First-principles data

Calculations on a neutral Ga-on-Sb antisite defect (Ga$_{Sb}$) (site 3 of 8) in ordered Ga$_{0.125}$Al$_{0.875}$Sb [Cm] (simulation box of 32 atoms) with r2SCAN yield an avg. 1NN radial relaxation around the defect (+ outward, − inward) of -0.139 angstrom and a largest atomic shift in the host crystal of 0.167 angstrom. Calculations on a neutral vacant N site (Va$_{N}$) (site 6 of 7) in InGa$_{7}$N$_{7}$As [Pm] (simulation box of 32 atoms) with r2SCAN yield an avg. 1NN radial relaxation around the defect (+ outward, − inward) of 0.280 angstrom and a largest atomic shift in the host crystal of 2.607 angstrom. Calculations on a neutral vacant Ge site (Va$_{Ge}$) (site 4 of 7) in SnGe$_{7}$SeTe$_{7}$ [P1] (simulation box of 32 atoms) with PBEsol yield an avg. 1NN radial relaxation around the defect (+ outward, − inward) of 0.013 angstrom and a largest atomic shift in the host crystal of 0.269 angstrom. With r2SCAN, we obtain for a neutral vacant O site (Va$_{O}$) in BaOsCoO$_{6}$ [P312] (simulation box of 27 atoms) (remark: doubtful) an avg. 1NN radial relaxation around the defect (+ outward, − inward) of 0.198 angstrom and a largest atomic shift in the host crystal of 0.373 angstrom. With r2SCAN, we obtain for a neutral Hf-on-Al antisite defect (Hf$_{Al}$) (site 1 of 4) in Hf$_{3}$WAl$_{8}$ [Cm] (simulation box of 36 atoms) an avg. 1NN radial relaxation around the defect (+ outward, − inward) of 0.052 angstrom and a largest atomic shift in the host crystal of 0.071 angstrom. Calculations on a neutral vacant Ti site (Va$_{Ti}$) (next to 6 N) in Ti$_{3}$CN$_{2}$ [P4/nmm] (simulation box of 48 atoms) with r2SCAN yield an avg. 1NN radial relaxation around the defect (+ outward, − inward) of 0.067 angstrom and a largest atomic shift in the host crystal of 0.088 angstrom. Calculations on a neutral As-on-B antisite defect (As$_{B}$) (site 1 of 5) in Ga$_{3}$B$_{5}$N$_{4}$As$_{4}$ [Cm] (simulation box of 32 atoms) with r2SCAN yield an avg. 1NN radial relaxation around the defect (+ outward, − inward) of 0.168 angstrom and a largest atomic shift in the host crystal of 0.229 angstrom. With PBEsol, we obtain for a neutral Rh-on-As antisite defect (Rh$_{As}$) in Rh$_{2}$Ni$_{2}$AsP [P4mm] (simulation box of 24 atoms) an avg. 1NN radial relaxation around the defect (+ outward, − inward) of 0.065 angstrom and a largest atomic shift in the host crystal of 0.103 angstrom. Calculations on a neutral vacant Nb site (Va$_{Nb}$) in Ta$_{2}$NbIr [P4$_{2}$/mmc] (simulation box of 32 atoms) with r2SCAN yield an avg. 1NN radial relaxation around the defect (+ outward, − inward) of -0.030 angstrom and a largest atomic shift in the host crystal of 0.158 angstrom. Calculations on a neutral vacant O site (Va$_{O}$) (site 2 of 2) in BaSrW$_{2}$O$_{8}$ [I$\bar{4}$m2] (simulation box of 36 atoms) with HSE06 yield an avg. 1NN radial relaxation around the defect (+ outward, − inward) of 0.242 angstrom and a largest atomic shift in the host crystal of 0.344 angstrom. With r2SCAN, we obtain for a neutral Sn-on-Si antisite defect (Sn$_{Si}$) (site 3 of 6) in Si$_{3}$Ge$_{2}$Sn [Pm] (simulation box of 24 atoms) an avg. 1NN radial relaxation around the defect (+ outward, − inward) of 0.141 angstrom and a largest atomic shift in the host crystal of 0.156 angstrom. Calculations on a neutral vacant Sr site (Va$_{Sr}$) (12-fold site) in Sr$_{4}$Nb$_{3}$O$_{10}$ [I4/mmm] (simulation box of 34 atoms) with r2SCAN yield an avg. 1NN radial relaxation around the defect (+ outward, − inward) of 0.044 angstrom and a largest atomic shift in the host crystal of 0.181 angstrom. Calculations on a neutral vacant Nb site (Va$_{Nb}$) (site 1 of 2) in Nb$_{2}$WMoSe$_{8}$ [P1] (simulation box of 24 atoms) with r²SCAN+rVV10 yield an avg. 1NN radial relaxation around the defect (+ outward, − inward) of 0.059 angstrom and a largest atomic shift in the host crystal of 0.543 angstrom. Calculations on a neutral Cr vacancy (site 2 of 2) in Ba3Cr2S6 [R-3c] (44-atom cell) with r2SCAN (remark: not the ground state) yield an avg. 1NN radial relaxation around the defect (+ outward, − inward) of 0.161 angstrom and a largest atomic shift in the host crystal of 0.179 angstrom. Calculations on a neutral vacant Mg site (Va$_{Mg}$) in MgFeRhPt [F$\bar{4}$3m] (simulation box of 32 atoms) with PBEsol yield an avg. 1NN radial relaxation around the defect (+ outward, − inward) of -0.103 angstrom and a largest atomic shift in the host crystal of 0.107 angstrom. Calculations on a neutral vacant Ta site (Va$_{Ta}$) (site 2 of 2) in MgTa$_{3}$B$_{8}$ [P6/mmm] (simulation box of 48 atoms) with r2SCAN yield an avg. 1NN radial relaxation around the defect (+ outward, − inward) of -0.063 angstrom and a largest atomic shift in the host crystal of 0.091 angstrom.